DFT results

| Compound | Space group | System | measured | Theory | Remark | Enthalpy of formation [eV/atom] |
|---|---|---|---|---|---|---|
| Co3Pd | C2/m | spins ferromagnetic | - | RPBE | doubtful: it includes the strain energy of another functional's geometry | 0.1 |
| Pt₂Si | Pnnm | - | Pt2Si (I4/mmm): formation enthalpy -213 kJ/mol (298 K) | PET-OMat-S (machine-learned potential) | - | -0.5 |
| Pb₂HfTiO₆ | P4mm | - | - | SevenNet-l3i5 (machine-learned potential) | - | -2.4 |
| Mo₄S₂Se₃Te₃ | P3m1 | - | - | rVV10 | - | -0.5 |